{"compound": "MgTiIrPt", "space_group": "I-4m2", "method": "r2SCAN meta-GGA", "mean Bader charge (Mg) [e]": 1.61, "mean Bader charge (Ti) [e]": 1.59, "mean Bader charge (Ir) [e]": -1.61, "mean Bader charge (Pt) [e]": -1.59}